DFT results

| compound | space group | system | theory | remark | result | experiment |
|---|---|---|---|---|---|---|
| ordered LiTa0.5Nb0.5O3 | R-3 | (11-20) face, 10.4 Å film | WC | doubtful: the cells may differ in a second way, such as a distortion that only some of them made, so their differences needn't come from the stated change | EA 3.68 eV | - |
| Ni-Cu-Al compound NiCuAl2 | P4/mmm | (110) face, 8.2 Å film | DFT-PBEsol | - | mean nearest-neighbour distance 2.460 Å; film thickness (nucleus to nucleus) 6.310 Å; shortest interatomic distance d_min 2.383 Å | - |
| ordered ZrGe0.5Si1.5N4 | Pm | - | DFT-PBEsol | - | average distance d_avg from Ge to the 4 nearest atoms 1.843 Å; average distance d_avg from Zr to the 4 nearest atoms 2.053 Å | - |
| BaCoNiAs2 | I-4m2 | (100) surface, 4.0 Å film | DFT-PBEsol | - | net magnetization 0.15 Bohr magnetons per atom | - |
| titanium tungsten aluminum carbide (Ti3W3Al2C4) | P-3m1 | - | PET-OMat-S (machine-learned potential) | - | C44 133.8 GPa; polycrystalline Poisson's ratio ν (Hill average) 0.232 | - |
| ordered Sn0.5Si0.5O2 | C222_1 | (110) face, 10.5 Å film | DFT-PBE | - | E_vac − E_VBM 8.29 eV | - |
| aluminum oxide (Al2O3) | R3m | (11-20) face, 7.6 Å film | HSE06@PBE | - | E_vac − E_VBM 8.05 eV | - |
| Cd3S2Se | P-3m1 | Bi substituting for S, 5.56% Bi | DFT-r2SCAN | - | density of states within about 0.4 eV of the Fermi energy 0.131 states/eV per atom | - |
| Ba2Ag2CS | P-6m2 | - | DFT (LDA) | - | density of states within about 0.2 eV of the Fermi energy 0.121 states/eV per atom | - |
| NaAgCl2 | P2/m | neutral Cl vacancy (site 3 of 4), 24-atom cell | DFT-PBE | - | mean outward relaxation of the nearest neighbours around the defect -0.416 Å; largest host-atom relaxation distance 1.009 Å | - |
| Pd-Ni compound PdNi | Pmmn | (100) face, 5.4 Å film | DFT-PBE | - | calculated band gap 0.00 eV | - |
| zinc-blende CdTe | F-43m | neutral interstitial Te, 32-atom cell, Cd-rich | SevenNet-l3i5 (machine-learned potential) | - | formation enthalpy 2.29 eV | - |
| ordered Zr0.5Ti0.5C | R-3m | (11-20) face, 6.4 Å film | PET-OMAD-S (machine-learned potential) | - | surface energy per unit area 3.37 J m⁻² | - |
| Ni-Cu compound NiCu6 | C2/m | - | EAM (force field) | - | bulk modulus 146 GPa | - |
| rhombohedral MoS2 | - | two-dimensional (2D) nanosheet, 5 layers | RPBE | doubtful | EA 4.09 eV | MoS2 (P63/mmc): electron affinity 4 eV |
| Nb3AsP2 | Imm2 | (010) face, 10.1 Å film | DFT-PBE | - | surface energy per unit area 2.39 J m⁻² | - |
| rutile VO2 | P4_2/mnm | - | AM05 | - | net magnetization 0.33 Bohr magnetons per atom | - |
| Hf-In compound HfIn | Pnma | (010) face, 6.1 Å film | PET-OMat-S (machine-learned potential) | - | surface energy per unit area 1.13 J m⁻² | - |
| HfZrSi2 | Pmc21 | - | DFT-PBE | - | length of lattice vector a 3.797 Å; lattice parameter b 5.286 Å; c-axis lattice parameter 6.962 Å; calculated density 7.745 g/cm^3; mean nearest-neighbour distance 2.601 Å; shortest interatomic distance d_min 2.474 Å | - |
| thortveitite (Sc2Si2O7) | C2/m | - | DFT-PBEsol | - | shortest interatomic distance d_min 1.617 Å | - |
| BiBr3 | P-31m | Te substituting for Br, 16.7% Te | r2SCAN+rVV10 | - | total magnetic moment per cell 1 μ_B; maximum site-projected spin moment 0.466 μ_B | - |
| Pd-Au compound PdAu2 | I4/mmm | (001) face, 17.8 Å film | DFT-r2SCAN | - | calculated band gap 0.00 eV | - |
| GaAlNP | R3m | (11-20) face, 8.7 Å film | PBE+D4 | doubtful: it includes the strain energy of another functional's geometry | surface energy per unit area 0.64 J m⁻² | - |
| Sb2Se3 | Pnma | sheet, 2 layers | DFT (LDA) | - | EA 4.46 eV | Sb2Se3 (Pnma): electron affinity 4.15 eV |
| CsPbBrCl2 | P4/mmm | - | PET-OMAD-S (machine-learned potential) | - | bulk modulus 22 GPa | - |
| Hf2TiGeO8 | P2 | - | revPBE | - | calculated band gap 3.15 eV | - |
| ordered WS1.5Se0.5 | P3m1 | neutral S on the W site (next to 6 S), 24-atom cell, from the pure elements | PET-OMat-S+D3(BJ) (machine-learned potential) | - | formation enthalpy 5.92 eV | - |
| wurtzite ZnO | P63mc | - | DFT-PBE | - | formation energy from the elements -1.44 eV atom⁻¹ | formation enthalpy -350 kJ/mol, or -1.81 eV/atom (wurtzite, 300 K) |
| ordered Mg0.5Zn0.5O | P4/mmm | substitutional In on the Mg site, 1 in 8 | DFT-PBEsol | - | length of lattice vector a 3.041 Å; c-axis lattice parameter 4.301 Å; mean distance between the dopant and its 6 nearest neighbours 2.202 Å; relative change in volume per atom 4.011 % | - |
| ordered InSe0.5S0.5 | Pmn2_1 | (100) face, 8.2 Å film | BLYP+D3 | - | calculated direct gap Eg,dir 1.238 eV | - |
| sodium gold antimonide (Na2AuSb) | Cmcm | - | optB88-vdW | - | formation energy from the elements -0.48 eV atom⁻¹ | - |
| ordered Sn0.25Si0.75O2 | C2/m | substitutional B on the Si site (site 1 of 2), 1 in 9 | PBE+D3(BJ) | - | calculated width of the largest electronic gap close to EF 3.358 eV; calculated HOMO-LUMO gap 0.000 eV | - |